{"formula": "Ni₇PdSi₈(201̄) slab", "sg": "No. 2", "case": "no spin", "xc": "DFT (r2SCAN)", "WF [eV]": 4.71}
{"formula": "weberite-type Ag₂Te₂O₇(001) slab", "xc": "DFT (r2SCAN)", "WF [eV]": 6.11}
{"formula": "LiMgPt₂(211) slab", "sg": "No. 225", "xc": "DFT (r2SCAN)", "WF [eV]": 4.03}
{"formula": "KTiO2", "sg": "R-3m", "case": "(10-14) surface", "xc": "DFT (r2SCAN)", "WF [eV]": 1.71}
{"formula": "BaCa₂Ru₂O₇(001) slab", "sg": "No. 136", "xc": "r2SCAN+rVV10", "WF [eV]": 3.10}
{"formula": "CaCoNiSi₂(116) slab", "sg": "No. 119", "xc": "DFT (r2SCAN)", "WF [eV]": 3.78}
{"formula": "Mo₂FeB₂ (molybdenum iron boride)", "sg": "No. 127", "case": "(211)-oriented surface", "xc": "DFT (r2SCAN)", "WF [eV]": 4.48}
{"formula": "IrTe₃(100) slab", "sg": "No. 204", "xc": "r2SCAN+rVV10", "WF [eV]": 4.94}
{"formula": "Ni₂CuZn₂Si(111) slab", "sg": "No. 123", "case": "no spin", "xc": "DFT (PBEsol)", "WF [eV]": 4.64}
{"formula": "Y3Cu2Al9", "sg": "Immm", "case": "(130) surface", "xc": "DFT (r2SCAN)", "WF [eV]": 4.13}
{"formula": "Nb₄Ge₃(110) slab", "sg": "No. 220", "xc": "DFT (PBEsol)", "WF [eV]": 3.76}
{"formula": "ZrTaVIr₃Sn₂Bi(010) slab", "sg": "No. 8", "xc": "DFT (r2SCAN)", "WF [eV]": 4.37}
{"formula": "Pt₂CuAl(102) slab", "sg": "No. 123", "xc": "DFT (r2SCAN)", "WF [eV]": 5.10}
{"formula": "Hf2MnIr", "sg": "P4/mmm", "case": "(101) surface, no spin", "xc": "DFT (r2SCAN)", "WF [eV]": 3.30}
{"formula": "Pa₃O(121) slab", "sg": "No. 71", "xc": "DFT (r2SCAN)", "WF [eV]": 3.25}
{"formula": "SnTa2SeS4", "sg": "P21/c", "case": "(100) surface", "xc": "r2SCAN+rVV10", "WF [eV]": 6.01}
{"formula": "PdCuSb₂(101̄2) slab", "sg": "No. 164", "xc": "DFT (r2SCAN)", "WF [eV]": 4.64}
{"formula": "MgPt₂Sn₃(111) slab", "sg": "No. 132", "xc": "DFT (r2SCAN)", "WF [eV]": 4.20}
{"formula": "Mo₅PtGe₂(101) slab", "sg": "No. 140", "xc": "DFT (r2SCAN)", "WF [eV]": 4.59}
{"formula": "KSrRh₃PtBi₄(011) slab", "sg": "No. 2", "xc": "r2SCAN+rVV10", "WF [eV]": 3.86}
{"formula": "YNi₃P₃(109) slab", "sg": "No. 139", "case": "no spin", "xc": "DFT (r2SCAN)", "WF [eV]": 4.23}
{"formula": "NiIrGa₂(211) slab", "sg": "No. 225", "case": "no spin", "xc": "r2SCAN+rVV10", "WF [eV]": 4.82}
{"formula": "BaPd", "sg": "P63/mmc", "case": "(21-30) surface", "xc": "DFT (PBEsol)", "WF [eV]": 2.29}
{"formula": "YFeNiSi₂(116) slab", "sg": "No. 119", "xc": "DFT (r2SCAN)", "WF [eV]": 3.97}